indium gallium zinc oxide in No. 10, Cr substitutional on Ga, Ga and Zn ordered in rows, charge +2, spin 1/2, about Cs symmetry by r2SCAN on HSE06 geometries -> net spin on all the Cr atoms 1.00 electrons, net spin on all the Ga atoms 0.00 electrons, net spin on all the In atoms 0.01 electrons, net spin on all the O atoms -0.01 electrons, net spin on all the Zn atoms 0.00 electrons